Simulation summary

interstitial O in loosely packed, low-density amorphous InGaZnO4 (5.53 g/cm³), at a site where it rests at charge 0 as a peroxide ion, with O bonded to Zn at 2.00 Å, In at 2.12 Å, Zn at 2.35 Å, In at 2.64 Å, and O bonded to In at 2.09 Å by DD-PBE0 (remark: a learned potential made the glass; not checked against measurements, and a related check on crystals missed; one site in one model) → transition level (-2/0) below Ec 2.01 eV, transition level (-2/0) above Ev 1.63 eV